Simulation summary

orthorhombic LuYKF7 [#38] was studied in AM05, where its conduction-band effective mass equals 0.58 m₀. monoclinic TiHfSe4 [#10] (under 4 GPa pressure) was studied in LDA, where its volume per atom equals 20 Å³/atom. orthorhombic Ni4YGe [#65] was studied in r²SCAN, where its volume per atom equals 14 Å³/atom. Within r²SCAN, trigonal Os3As2 [#164] is found to have a volume per atom of 16 Å³/atom. triclinic SnCdAgCuSTe3 [#1] was studied in HSE12s, where its volume per atom equals 30 Å³/atom. Within MACE-MPA-0 (machine-learned potential), tetragonal AlPd2LaMg [#119] is found to have a volume per atom of 21 Å³/atom. tetragonal Al2Mo [#123] was studied in PBEsol+DMFT, where its largest screened d-shell local moment in the paramagnetic phase equals 0.128 μ_B, its largest unscreened (instantaneous) d-shell local moment equals 1.736 μ_B and its quasiparticle mass enhancement equals 1.136. Within DSH, tetragonal AuCs3I2 [#139] is found to have a calculated min. direct gap of 4.532 eV.